First-principles data

crystal & space group & functional & result \\
\hline
orthorhombic V2Ni & Fmmm & DFT (r2SCAN) & mean Bader charge on vanadium atoms 0.39 e; mean Bader charge on nickel atoms -0.78 e \\
orthorhombic MgZrAgIn & Pmmm & DFT (r2SCAN) & mean Bader charge on magnesium atoms 1.48 e; mean Bader charge on zirconium atoms 1.13 e; mean Bader charge on silver atoms -1.36 e; mean Bader charge on indium atoms -1.25 e \\
Sr2GdTaO6 & C2/m & DFT (r2SCAN) & mean Bader charge on strontium atoms 1.62 e; mean Bader charge on gadolinium atoms 2.12 e; mean Bader charge on tantalum atoms 3.01 e; mean Bader charge on oxygen atoms -1.40 e \\
cubic HfZrFe4 & F-43m & DFT (r2SCAN) & mean Bader charge on hafnium atoms 1.27 e; mean Bader charge on zirconium atoms 1.35 e; mean Bader charge on iron atoms -0.66 e \\